{"compound": "F1 N1 Th1", "space_group": "R-3m, no. 166", "system": "Th vacancy, growth conditions most conducive to defect formation", "method": "r2SCAN with HSE06 band edges", "formation energy at the VBM for charge state +2 [eV]": 4.96, "formation energy at the VBM for charge state +1 [eV]": 5.61, "formation energy at the VBM for charge state -1 [eV]": 8.46, "formation energy at the VBM for charge state -4 [eV]": 11.57}
{"compound": "HgCdSeS", "space_group": "R3m", "system": "Se vacancy, in the growth that favours it most", "method": "r2SCAN+rVV10 with HSE06 band edges", "remark": "further charges may be stable", "formation energy at the VBM for charge state +2 [eV]": 0.23, "formation energy at the VBM for charge state 0 [eV]": 0.99}